Q: What does r2SCAN give for Mo divacancy in Mo (Im-3m) (remark: not checked against measurements)?
A: The E_b (2 × Mo vacancy, positive means attraction) is 0.16 eV.

Q: What does PBE0-D3(BJ)//ωB97X-D3(BJ) give for the gas-phase ion-pair formation e⁻ + GaMe3(NHMe2) → GaMe2(NHMe2)⁺ + CH3⁻ + e⁻ (remark: not checked against measurements)?
A: The E_th (thermochemical, 0 K) is 8.05 eV.

Task: estimate the HSE06 + Boltzmann transport with a constant mean free path result for tetragonal IrSi3Y (I4mm) (r2SCAN structure) (remark: not checked against measurements).
Answer: orbital MR (B ⊥ I, Bλ = 100 T nm, three-axis average) 0.80 %, orbital MR (B ⊥ I, Bλ = 1000 T nm, three-axis average) 27 %, orbital contribution to the longitudinal magnetoresistance at Bλ = 100 T nm, averaged over x, y and z 0.24 % and orbital contribution to the longitudinal magnetoresistance at Bλ = 1000 T nm, averaged over x, y and z 8.3 %

Q: What does scalar-relativistic r²SCAN give for an isolated pair of neutral Al and Cr atoms (lowest electronic state found, head-on collision, by centre-of-mass energy) (remark: not checked against measurements)?
A: The closest-approach distance at 1 eV is 1.892 angstrom, the closest-approach distance at 3 eV is 1.723 angstrom, the closest-approach distance at 10 eV is 1.436 angstrom, the closest-approach distance at 30 eV is 1.168 angstrom, the closest-approach distance at 100 eV is 0.908 angstrom and the closest-approach distance at 300 eV is 0.656 angstrom.

Task: estimate the r²SCAN+rVV10 result for Re substitutional at the Hf site of freestanding single-layer 1T-HfS2 (remark: not checked against measurements).
Answer: formation energy when neutral (from hcp Re and hcp Hf) 4.88 eV

Task: estimate the LC-ωPBE-D3(BJ)/SMD//B3LYP-D4 with no outer waters and a literature proton hydration energy result for the aqueous equilibrium [Sn(OH)4(H2O)2] + HSO4⁻ + H⁺ ⇌ [Sn(SO4)(OH)2(H2O)3] + H2O (ligand, in any protonation state: sulfate) (remark: not checked against measurements, and ωB97M-V/SMD's mean absolute error on binding constants is 8.1 log units).
Answer: decimal logarithm of the equilibrium constant K at 25 °C 6.0

Q: What does LAK ΔSCF on r²SCAN geometries give for a Zr atom (bonded to 7 O at 2.09 to 2.39 Å; 2.3 Å from the defect's centre; 3.1 Å into the monoclinic ZrO2(010) from the electrode's outer plane) at an O vacancy (2.0 Å into the monoclinic ZrO2(010) from the electrode's outer plane) in a stack of TiN(001)/m-ZrO2(010)/TiN(001) stack with 5.5 extra O atoms per nm² (remark: atoms' shifts narrowly missed their lab check; one small model of the interface; includes a wider rearrangement of the stack; atoms move off their sites; the defect has rebonded away from its first site; without the defect, a final state screened by an electron from the metal, up to 1 eV under the poorly screened one; a final state screened by an electron from the metal, up to 1 eV under the poorly screened one)?
A: The change in the same atom's Zr 3d binding energy on introducing the defect is 0.15 eV.

Q: What does HSE06 give for a gold interstitial in quartz (silica) (P3_221) (charge +2, spin 1/2, about C2 symmetry, nucleus: O with 2 Si at 1.57 to 1.64 Å, 4.17 Å from the atom with the most spin, mean of 2 alike)?
A: The ¹⁷O HFC principal value A_ii (lowest in magnitude) is 0.55 MHz, the intermediate-magnitude principal value of the ¹⁷O hyperfine tensor is 0.84 MHz, the oxygen-17 hyperfine interaction tensor eigenvalue farthest from zero is -2.64 MHz and the core contribution to the ¹⁷O Fermi contact term is 0.92 MHz.

Task: estimate the harmonic transition-state theory on RPBE//rev-vdW-DF2 result for the elementary step Si2H6* + Cl* → SiH3SiH2* + HCl* on hexagonal MoSi2(10-11) with Si termination (remark: a bond is so stretched that an adsorbate may be little more than its pieces).
Answer: log10 of the reverse rate constant in s⁻¹ at 300 °C, per site at unit coverages 3.3

Q: What does LAK give for orthorhombic PdScSi (Pnma) (r2SCAN structure, axes b < a < c)?
A: The a-axis ρ₀λ figure of merit in the constant-mean-free-path approximation is 30.0 ×10⁻¹⁶ Ω m², the b-axis ρ₀λ figure of merit in the constant-mean-free-path approximation is 9.90 ×10⁻¹⁶ Ω m², the ρ₀λ product along c (constant mean free path approximation) is 29.7 ×10⁻¹⁶ Ω m² and the resistivity-mean free path product ρλ in the constant-λ approximation (from the orientationally averaged conductivity) is 17.9 ×10⁻¹⁶ Ω m².

Q: What does HSE06 give for C on S's site next to a vacancy of S in 2H-MoS2 (P63/mmc) (2H polytype, at the measured lattice, charge -2, C3v symmetry, local vibrational mode: the 2nd highest of 2)?
A: The harmonic frequency is 523 cm-1.

Q: What does r²SCAN with semicore states give for an O atom (bonded to 3 In at 2.08 to 2.20 Å) in a-In2O3 (defect-free, quenched sample 3) (remark: such values missed their lab check; a learned potential made the glass)?
A: The ¹⁷O quadrupole coupling C_Q (eQV_zz/h) is 5.63 MHz.

Q: What does r2SCAN give for interstitial H near the interface of Si2N2O on Si(001) (4.5 Å into the amorphous Si2N2O from interface 2, bonded to 1 N at charge +1, bonded to 2 Si at charge -1) (remark: one site in one model; its depth differs with its charge; the same calculation in HSE06 missed its lab check)?
A: The disproportionation energy U_eff for 2 D^q → D^(q+1) + D^(q−1), q = 0 is -3.93 eV.

Task: estimate the rev-vdW-DF2 result for triclinic molybdenum pentachloride (MoCl5) (P-1) (remark: has imaginary modes; open d shells are described poorly without a U).
Answer: energy of a P21/c polymorph relative to this structure 0.003 eV atom⁻¹ and energy of a Pnma polymorph relative to this structure 0.002 eV atom⁻¹

Q: What does ωB97M-V//r²SCAN+rVV10 give for the reaction N-H* + Ti(NMe2)4 → N-Ti(NMe2)3* + HNMe2 (Ti(NMe2)4 = tetrakis(dimethylamido)titanium) at a full inhibitor layer of acetylacetone (enol) (bound by Hacac + NH2* → C5H7O2* + NH3; 3.4 per nm²) on amorphous Si3N4 surface with 4.3 NH2 nm⁻² and 4.3 NH nm⁻² (1.16 nm² cell) (remark: not checked against measurements; from a constrained structure, not a true saddle; its edge-sharing tetrahedra may be unusually reactive; one patch of a glass that a learned potential made; the slab has a lower form)?
A: The transition-state energy relative to the separated reactants is 6.29 eV, the activation energy from the adsorbed state is 7.11 eV and the inhibitor-induced shift in transition-state energy (inhibited minus uninhibited surface, each at its best site) is 6.63 eV.

Task: estimate the transition-state theory on r²SCAN+rVV10 result for the reaction Si-H* + SiH3Cl → Si-SiH2Cl* + H2 on Si(110) surface with each topmost Si atom capped by one hydrogen atom (1.25 nm² cell, gas at 10 Pa) (remark: this method missed its lab check on sticking probabilities; with estimated vibrations).
Answer: log10(r_net / s⁻¹) per site at 150 °C, competing reactions neglected -22.1, log10(r_net / s⁻¹) per site at 250 °C, competing reactions neglected -17.7, log10(r_net / s⁻¹) per site at 350 °C, competing reactions neglected -14.6 and log10(r_net / s⁻¹) per site at 450 °C, competing reactions neglected -12.4